Y4N3 (R-3m)
functional: r2SCAN
elastic shear modulus: 64 GPa
tensile modulus: 161 GPa

MgCoB4 (Cmmm)
functional: LDA
elastic shear modulus: 163 GPa
tensile modulus: 394 GPa

KInGe3Si2 (Cmc2_1)
functional: r2SCAN
elastic shear modulus: 41 GPa
tensile modulus: 100 GPa

YbOs3PtSb12 (R-3)
functional: r2SCAN
elastic shear modulus: 65 GPa
tensile modulus: 161 GPa

Zr4BeB7 (P-6m2)
functional: r2SCAN
elastic shear modulus: 213 GPa
tensile modulus: 486 GPa

Pa2PbC (P4/nmm)
functional: r2SCAN
elastic shear modulus: 28 GPa
tensile modulus: 75 GPa

Fe7Ni3 (C2/m)
functional: r2SCAN
elastic shear modulus: 69 GPa
tensile modulus: 183 GPa

Sr4Al7Ge16 (P-43n)
functional: r2SCAN
elastic shear modulus: 34 GPa
tensile modulus: 87 GPa

CaHg2Sb2 (I4_1/amd)
functional: r2SCAN
elastic shear modulus: 11 GPa
tensile modulus: 30 GPa

Re2BeB3 (P3m1)
functional: r2SCAN
elastic shear modulus: 212 GPa
tensile modulus: 511 GPa

NiP2 (Pnnm)
functional: r2SCAN
elastic shear modulus: 102 GPa
tensile modulus: 251 GPa

KMnVO4 (R-3)
functional: r2SCAN+U
elastic shear modulus: 24 GPa
tensile modulus: 64 GPa

AlGe2Te (P-3m1)
functional: r2SCAN+rVV10
elastic shear modulus: 25 GPa
tensile modulus: 60 GPa

Li16O7 (Fm-3m)
functional: r2SCAN
elastic shear modulus: 63 GPa
tensile modulus: 147 GPa

MgBeSe2 (I-42d)
functional: r2SCAN+rVV10
elastic shear modulus: 30 GPa
tensile modulus: 77 GPa

La3Lu5Pd4 (Pm)
functional: r2SCAN
elastic shear modulus: 16 GPa
tensile modulus: 44 GPa